c-boron nitride, C replacing B paired with C replacing B, charge +1, spin 1/2, about Cs symmetry, nucleus: B with 4 N at 1.55 to 1.57 Å, 2.34 Å from the atom with the most spin by HSE06 → e²qQ/h for ¹¹B 0.34 MHz, nuclear quadrupole coupling asymmetry η 0.53, ∫(ρ↑ − ρ↓) dV over the atom's Voronoi cell 0.022 electrons, PAW-sphere s spin population of the atom 0.004 electrons, p-orbital spin population in the atom's PAW sphere 0.009 electrons